crystal, space group, system, method, remark, result, expt.
AuNO3, R3c, in the AgNO3 lattice, HSE12s, "doubtful: a control may not isolate what it is meant to, or may not be quite as described", calculated energy band gap 2.41 eV, -
RbAsS2, Cc, -, PBEsol, -, atomic volume 31.4 Å³ per atom, -
La2RhAu, Amm2, -, HSE06, -, calculated energy band gap 0.00 eV, -
NbTa2W3, P-3m1, -, SCAN+rVV10, -, formation energy -0.07 eV per atom, -
CaYAgZn, F-43m, -, r2SCAN, doubtful, mean Fermi speed 5.051 10⁵ m/s, -
RuNiCu4, P4/mmm, -, LDA, -, atomic volume 11.2 Å³ per atom, -
Ti5WAu2, P-4m2, -, HSE06, -, formation energy -0.25 eV per atom, -
SrMg2PAs, P3m1, -, DD-r2SCANH, -, calculated min. direct gap 3.034 eV, -
YZr2N3, I4/mmm, (001) plane strained biaxially by -0.5%, WC, -, atomic volume 12.5 Å³ per atom, -
NaLiO, Cmmm, -, PBEsol, doubtful: the cell and its end members may not have kept one structure, excess enthalpy over a mechanical mixture of P42/mnm Li2O and P42/mnm Na2O 36.19 meV per atom, -
AuAsCO, P21/m, -, rVV10, -, formation energy -0.11 eV per atom, -
SrCa3Cd2O6, C2, -, HSE06, -, crystallographic density Dx 5.215 g/cm^3; mean distance to the closest neighbouring atom 2.348 Å; lattice constant a 5.865 Å; unit-cell parameter b 10.29 Å; c lattice constant 5.895 Å; interaxial angle β in the conventional cell 108.8 deg, -
SrPd2Ga, R-3m, -, PBEsol, without LO-TO splitting, highest-frequency Γ mode without LO–TO splitting 209 cm^-1, -
Ti5Mo, Cmmm, -, r2SCAN+rVV10, -, electronic DOS in a window of about ±0.2 eV centered on the Fermi energy 1.231 states/eV per atom, -
Hf2PtSi2, Immm, -, HSE06, -, Debye characteristic temperature from elastic data 384.7 K, -
Ti2Al, Cmcm, -, PBEsol, -, bulk resistivity at room temperature 59.7 μΩ cm, -
Ca2PtPd, Fm-3m, -, HSE06, -, electronic DOS in a window of about ±0.2 eV centered on the Fermi energy 0.232 states/eV per atom; mean Fermi speed 6.987 10⁵ m/s, -
Ag3PS4, Pmn21, +1.5% biaxial strain in the (001) plane, PBEsol, -, lowest zone-centre optic mode frequency (negative when imaginary) 22.90 cm^-1, -
Al2SnS, I-42d, -, PBEsol, -, atomic volume 24.5 Å³ per atom, -
CoNiCu, P4mm, -, vdW-DF-cx, -, electronic DOS in a window of about ±0.2 eV centered on the Fermi energy 1.116 states/eV per atom; spin polarization near the Fermi level -65.58 %; maximum local spin moment 1.658 Bohr magnetons, -
L12 VPt3, -, -, optB88-vdW, -, electronic DOS in a window of about ±0.2 eV centered on the Fermi energy 1.160 states/eV per atom; mean Fermi speed 2.506 10⁵ m/s; spin polarization near the Fermi level 71.53 %; maximum local spin moment 1.422 Bohr magnetons, "VPt3 (phase not stated): ordered moment = 1 μB (for V, 1.7 K, atomically ordered)"
MoPtZn, P4mm, -, PET-OMAD-S (machine-learned potential), -, lowest zone-centre optic mode frequency (negative when imaginary) 67.78 cm^-1, -
Ag2InAlSe4, I-4, -, TM, doubtful: it includes the strain energy of another functional's geometry, formation energy -0.42 eV per atom, -
In2Al4P5As, P3m1, -, PBEsol, -, me* 0.33 m_e, -
La6SbAs3Se2, C2, -, r2SCAN, -, formation energy -1.97 eV per atom, -
BaSrCa2P2O, I4mm, "ε_[001] = -1%, uniaxial", PBEsol, -, lowest zone-centre optic mode frequency (negative when imaginary) 80.19 cm^-1, -
TaRu3Ge2, P4/mmm, "ε_[001] = -1.6%, uniaxial", r2SCAN, -, lowest zone-centre optic mode frequency (negative when imaginary) 85.47 cm^-1, -
Ca2Cu, I4/mmm, -, SevenNet-0 (machine-learned potential), -, atomic volume 28.3 Å³ per atom, -
InGa2AlAs4, Amm2, "ε_[100] = -1%, uniaxial", DSH, -, calculated min. direct gap 1.381 eV, -
ZrRuNiZn, F-43m, -, r2SCAN, -, "crystallographic density Dx 8.973 g/cm^3; mean distance to the closest neighbouring atom 2.669 Å; lattice constant a 6.164 Å; ⟨dNN⟩ (Zn site, 8-fold coordination) 2.669 Å", -
CsZnSb, P-6m2, -, HSE06, -, bulk modulus 25 GPa, -
MgCdHg3Te5, R3m, -, r2SCAN, -, lattice constant a 4.639 Å; c lattice constant 56.50 Å; crystallographic density Dx 6.511 g/cm^3; mean distance to the closest neighbouring atom 2.831 Å, -